We ran r2SCAN on the (11-20) facet of Zn4MgSe5 in P3m1 and found that its ionization potential is 6.04 eV. When the (101) surface of tetragonal NaNbO3 in P4/mbm is calculated with r2SCAN, the ionization potential is 6.92 eV. We ran r2SCAN on the (0001) surface of Ba5Nb4O15 in P-3m1 and found that its ionization potential is 5.06 eV. When the (210) facet of Zn4CdS5 in I-4 is calculated with r2SCAN, the ionization potential is 6.30 eV. When the (010) facet of HgMgSe2 in Pmn2_1 is calculated with r2SCAN, the ionization potential is 6.01 eV. We ran r2SCAN on the (01-12) facet of corundum-type chromia and found that its ionization potential is 5.11 eV. We ran r2SCAN+rVV10 on the (110) facet of chalcopyrite SnBeAs2 and found that its ionization potential is 5.15 eV. When the (11-20) surface of ZnGaPS in R3m is calculated with r2SCAN+rVV10, the ionization potential is 5.89 eV. When the (010) surface of BaZnOS in Cmcm is calculated with r2SCAN, the ionization potential is 5.81 eV. When the (010) facet of aluminum oxyfluoride in Pnma is calculated with r2SCAN, the ionization potential is 7.88 eV. We ran r2SCAN on the (010) facet of GaCdCuS3 in Cm and found that its ionization potential is 5.36 eV. We ran r2SCAN on the (10-12) facet of Ca2SrO3 in P-3m1 and found that its ionization potential is 4.01 eV. When the (11-20) facet of AlZnSbTe in R3m is calculated with r2SCAN, the ionization potential is 5.23 eV. When the (102) facet of GaBe2CuS4 in I-42m is calculated with r2SCAN, the ionization potential is 5.31 eV. When the (111) facet of Sc3YO6 in Ia-3 is calculated with PBEsol, the ionization potential is 5.89 eV. We ran r2SCAN+rVV10 on the (100) facet of B2AsP in I-42d and found that its ionization potential is 5.28 eV.